{"compound": "α-cristobalite SiO2(101) with 4.9 single silanols per nm²", "system": "etch step (*O)2SiF2 + HF(g) + HF(g) → (*O)SiF3 + *OH + HF(g) (HF breaking the Si-O back bond, with a second HF as the proton's relay; once the site has reacted with 1 HF), 1.63 nm² cell", "method": "HSE06-D3(BJ)//r2SCAN+rVV10", "remark": "r2SCAN+rVV10 missed its lab check on barriers; a higher saddle may lie on the way", "activation barrier (from the adsorbed state) [eV]": 1.56, "transition-state energy (relative to the separated reactants) [eV]": 0.28, "reverse barrier (from the adsorbed products) [eV]": 1.01}
{"compound": "chlorine-passivated silicon (110) surface", "system": "reaction GeCl2(g) + Cl* → GeCl3* (insertion in a surface bond) at a surface Si atom, lateral cell area of 1.25 nm²", "method": "HSE06-D3(BJ)//r2SCAN+rVV10", "remark": "not checked against measurements; includes the strain of a crowded layer", "activation barrier (from the adsorbed state) [eV]": 2.06, "transition-state energy (relative to the separated reactants) [eV]": 1.56, "reverse barrier [eV]": 1.35, "overall barrier (largest rise from any state to a later one) [eV]": 2.06}